DFT results

transition-state theory on r2SCAN+rVV10 gives the reaction Ru(tmm)(CO)3 → Ru(tmm)(CO)2* + CO (Ru(tmm)(CO)3 = tricarbonyl(trimethylenemethane)ruthenium) on monoclinic HfO2(001) (aminated, bridging NH2: 3.8 nm⁻², bridging OH: 3.8 nm⁻²) (1.06 nm² surface unit cell, gas-phase pressure of 10 Pa) (remark: this method missed its lab check on sticking probabilities; a lower path may exist; a lower, reacted state exists; the slab has a lower form) a log10 of the net turnover frequency in s⁻¹ at 150 °C, neglecting competing reactions of -12.1, a log10 of the net turnover frequency in s⁻¹ at 250 °C, neglecting competing reactions of -9.8, a log10 of the net turnover frequency in s⁻¹ at 350 °C, neglecting competing reactions of -8.1 and a log10 of the net turnover frequency in s⁻¹ at 450 °C, neglecting competing reactions of -6.9. transition-state theory on rev-vdW-DF2//r2SCAN+rVV10 gives the reaction Zr(NMe2)4 → C8H23N4Zr* + H* (by C-H scission; Zr(NMe2)4 = tetrakis(dimethylamido)zirconium) on non-crystalline RuO2 skin on Ru(0001) carrying 3.8 OH groups per nm² (native oxide of ruthenium, modelled) (1.57 nm² surface unit cell, gas-phase pressure of 10 Pa) (remark: this method missed its lab check on sticking probabilities; includes a change of the surface's moments; includes a rearrangement of the surface; its electronic state is in doubt; one patch of a glass that a learned potential made; the product can fall back, so it assumes a further step that takes 1 s; with estimated vibrations) a log10 of the net turnover frequency in s⁻¹ at 150 °C, neglecting competing reactions of -4.4, a log10 of the net turnover frequency in s⁻¹ at 250 °C, neglecting competing reactions of -1.2, a log10 of the net turnover frequency in s⁻¹ at 350 °C, neglecting competing reactions of -0.4 and a log10 of the net turnover frequency in s⁻¹ at 450 °C, neglecting competing reactions of -0.4. transition-state theory on r2SCAN+rVV10 gives the reaction Ru(chd)(CO)3 → Ru(chd)(CO)2* + CO* (Ru(chd)(CO)3 = tricarbonyl(1,3-cyclohexadiene)ruthenium) on bare Cu(111) (0.88 nm² cell, gas at 10 Pa) (remark: this method missed its lab check on sticking probabilities; a lower, reacted state exists; the product can fall back, so it assumes a further step that takes 1 s) a log10 of the net turnover frequency in s⁻¹ at 250 °C, neglecting competing reactions of 2.8, a log10 of the net turnover frequency in s⁻¹ at 350 °C, neglecting competing reactions of 0.1 and a log10 of the net turnover frequency in s⁻¹ at 450 °C, neglecting competing reactions of -1.9. transition-state theory on r2SCAN+rVV10 gives the reaction HfCl4 → HfCl3* + Cl* at a full inhibitor layer of (dimethylamino)trimethylsilane (bound by SiMe3(NMe2) → SiC5H14N* + ½ H2; 2.2 per nm²), less one molecule per cell, on bare Ru(10-10) (0.92 nm² cell, gas at 10 Pa) (remark: not checked against measurements; r2SCAN+rVV10's magnetism here may be an artefact; the product can fall back, so it assumes a further step that takes 1 s; with estimated vibrations) a log10 of the net turnover frequency in s⁻¹ at 150 °C, neglecting competing reactions of 1.0, a log10 of the net turnover frequency in s⁻¹ at 250 °C, neglecting competing reactions of 0.9 and a log10 of the net turnover frequency in s⁻¹ at 350 °C, neglecting competing reactions of 0.9. transition-state theory on r2SCAN+rVV10 gives the reaction InCp → In* + C5H5* (InCp = (cyclopentadienyl)indium) at a full inhibitor layer of (dimethylamino)trimethylsilane (bound by SiMe3(NMe2) → SiC5H14N* + ½ H2; 2.0 per nm²), less one molecule per cell, on pristine Mo(110) (1.54 nm² surface unit cell, gas-phase pressure of 10 Pa) (remark: not checked against measurements; with estimated vibrations) a log10 of the net turnover frequency in s⁻¹ at 150 °C, neglecting competing reactions of 4.3, a log10 of the net turnover frequency in s⁻¹ at 250 °C, neglecting competing reactions of 4.1 and a log10 of the net turnover frequency in s⁻¹ at 350 °C, neglecting competing reactions of 3.7. transition-state theory on r2SCAN+rVV10 gives the reaction C9H13O3Si* + H2O → SiPh(OMe)3 + OH* at a full inhibitor layer of trimethoxy(phenyl)silane (bound by SiPh(OMe)3 → SiC9H13O3* + ½ H2; 1.3 per nm²) on pristine W(110) (1.48 nm² surface unit cell, gas-phase pressure of 10 Pa) (remark: this method missed its lab check on layers' densities and losses; a higher saddle may lie on the way; crowded by its periodic images; includes a rearrangement of the surface; some of the layer's molecules broke further as it was packed; the loss may only thin the layer) a log10 of the net turnover frequency in s⁻¹ at 150 °C, neglecting competing reactions of -22.0, a log10 of the net turnover frequency in s⁻¹ at 250 °C, neglecting competing reactions of -13.5, a log10 of the net turnover frequency in s⁻¹ at 350 °C, neglecting competing reactions of -8.1 and a log10 of the net turnover frequency in s⁻¹ at 450 °C, neglecting competing reactions of -5.5. transition-state theory on rev-vdW-DF2//r2SCAN+rVV10 gives the reaction [C6H6N]* + CCTBA → [C6H6N]Co2(CO)5(C6H10)* + CO (CCTBA = dicobalt hexacarbonyl tert-butylacetylene) at a full inhibitor layer of aniline (bound by aniline → C6H6N* + ½ H2; 4.5 per nm²) on bare TiN(100) surface (1.78 nm² surface unit cell, gas-phase pressure of 10 Pa) (remark: not checked against measurements; from a constrained structure, not a true saddle; the final products' energy is unknown; with estimated vibrations) a log10 of the net turnover frequency in s⁻¹ at 150 °C, neglecting competing reactions of -68.2, a log10 of the net turnover frequency in s⁻¹ at 250 °C, neglecting competing reactions of -55.6 and a log10 of the net turnover frequency in s⁻¹ at 350 °C, neglecting competing reactions of -47.0. transition-state theory on HSE06-D3(BJ)//r2SCAN+rVV10 predicts that the reaction [C8H17O3P]H* + MoO2Cl2 → [C8H17O3P]MoO2Cl* + HCl at a full inhibitor layer of octylphosphonic acid (bound by OctPO3H2 + NH2* → PC8H18O3* + NH3; 4.3 per nm²), less one molecule per cell, on amorphous Si3N4 surface with 4.3 NH2 nm⁻² and 4.3 NH nm⁻² (1.16 nm² surface unit cell, gas-phase pressure of 10 Pa) (remark: not checked against measurements; a chelated product may be lower; an unconfirmed saddle; its edge-sharing tetrahedra may be unusually reactive; one patch of a glass that a learned potential made; the reference layer relaxed to a lower form; the separated products may be too high; the slab has a lower form; with estimated vibrations) has a log10 of the net turnover frequency in s⁻¹ at 250 °C, neglecting competing reactions of -0.5, a log10 of the net turnover frequency in s⁻¹ at 400 °C, neglecting competing reactions of -0.6 and a log10 of the net turnover frequency in s⁻¹ at 550 °C, neglecting competing reactions of -0.6.